DFT results

rhombohedral La2AsTe in R-3m, no. 166 by PET-OMAD-S (machine-learned potential) (remark: without LO-TO splitting) -> highest phonon wavenumber at q = 0 (without LO–TO splitting) 161 1/cm
tetragonal HfGeO4 in I41/amd, no. 141 by DFT-PBEsol (remark: without LO-TO splitting) -> highest phonon wavenumber at q = 0 (without LO–TO splitting) 892 1/cm
TiPd4 in I4/m by EAM (force field) (remark: without LO-TO splitting) -> highest phonon wavenumber at q = 0 (without LO–TO splitting) 245 1/cm
Zr3Ni in Cmcm by DFT-PBEsol (remark: without LO-TO splitting) -> highest phonon wavenumber at q = 0 (without LO–TO splitting) 219 1/cm
tetragonal Ti5S4 (titanium sulfide) in I4/m, no. 87 by DFT-PBEsol (remark: without LO-TO splitting) -> highest phonon wavenumber at q = 0 (without LO–TO splitting) 387 1/cm
tetragonal intermetallic ZrTa2Nb3 in P4/mmm, no. 123 by PET-OMAD-S (machine-learned potential) (remark: without LO-TO splitting) -> highest phonon wavenumber at q = 0 (without LO–TO splitting) 190 1/cm
NiAgCu2In2 in P3m1 by PET-OMat-S (machine-learned potential) (remark: without LO-TO splitting) -> highest phonon wavenumber at q = 0 (without LO–TO splitting) 182 1/cm
tetragonal AgZn2BO4 in I-42m, no. 121 by DFT-PBEsol (remark: without LO-TO splitting) -> highest phonon wavenumber at q = 0 (without LO–TO splitting) 872 1/cm
WSnF5 in C2/c by DFT (LDA) (remark: without LO-TO splitting) -> highest phonon wavenumber at q = 0 (without LO–TO splitting) 576 1/cm
Ti4FeRh in P4/mmm by DFT-PBEsol (remark: without LO-TO splitting) -> highest phonon wavenumber at q = 0 (without LO–TO splitting) 346 1/cm
tetragonal intermetallic Sr4CaZn in P4/mmm, no. 123 by DFT-PBEsol (remark: without LO-TO splitting) -> highest phonon wavenumber at q = 0 (without LO–TO splitting) 126 1/cm
TiCu8 in I4/mmm by EAM (force field) (remark: without LO-TO splitting) -> highest phonon wavenumber at q = 0 (without LO–TO splitting) 279 1/cm
cubic intermetallic MnCoPtGa in F-43m, no. 216 by DFT-PBEsol (remark: without LO-TO splitting) -> highest phonon wavenumber at q = 0 (without LO–TO splitting) 244 1/cm
tetragonal intermetallic Ca9In4 in I4/m, no. 87 by DFT-PBEsol (remark: without LO-TO splitting) -> highest phonon wavenumber at q = 0 (without LO–TO splitting) 182 1/cm
Au2Ag3 in R-3m by EAM (force field) (remark: without LO-TO splitting) -> highest phonon wavenumber at q = 0 (without LO–TO splitting) 156 1/cm
tetragonal intermetallic Ca5Mg4Y in P4/mmm, no. 123 by DFT-PBEsol (remark: without LO-TO splitting) -> highest phonon wavenumber at q = 0 (without LO–TO splitting) 207 1/cm
orthorhombic HfTi2O (hafnium titanium oxide) in Cmmm, no. 65 by DFT-PBEsol (remark: without LO-TO splitting) -> highest phonon wavenumber at q = 0 (without LO–TO splitting) 553 1/cm
orthorhombic intermetallic Sc5TiIn6 in Immm, no. 71 by DFT-PBEsol (remark: without LO-TO splitting) -> highest phonon wavenumber at q = 0 (without LO–TO splitting) 228 1/cm
rhombohedral intermetallic Mn2Fe2Co in R3m, no. 160 by SevenNet-l3i5 (machine-learned potential) (remark: without LO-TO splitting) -> highest phonon wavenumber at q = 0 (without LO–TO splitting) 563 1/cm
hexagonal intermetallic Ti2In in P63/mmc, no. 194 by DFT-PBEsol (remark: without LO-TO splitting) -> highest phonon wavenumber at q = 0 (without LO–TO splitting) 275 1/cm
orthorhombic intermetallic Ru3NiAl6 in Amm2, no. 38 by MACE-MPA-0 (machine-learned potential) (remark: without LO-TO splitting) -> highest phonon wavenumber at q = 0 (without LO–TO splitting) 370 1/cm
monoclinic YNiF5 (yttrium nickel fluoride) in C2/c, no. 15 by PET-OMat-S (machine-learned potential) (remark: not the ground state; without LO-TO splitting) -> highest phonon wavenumber at q = 0 (without LO–TO splitting) 543 1/cm
PdGa3 in Cmcm by PET-MAD-S 1.6 (machine-learned potential) (remark: without LO-TO splitting) -> highest phonon wavenumber at q = 0 (without LO–TO splitting) 230 1/cm
Ti2NbIn in Cmcm by DFT-PBEsol (remark: without LO-TO splitting) -> highest phonon wavenumber at q = 0 (without LO–TO splitting) 270 1/cm